Computed values

Compound & Functional & Work of separation [J/m^2] & Minimum distance across the interface d_min [Å] & Potential step due to the interface dipole [eV] \\
\hline
orthorhombic BaTiO3(100)/hexagonal MnTe(10-12) interface & r2SCAN+rVV10 & 0.640 & 2.16 & -0.560 \\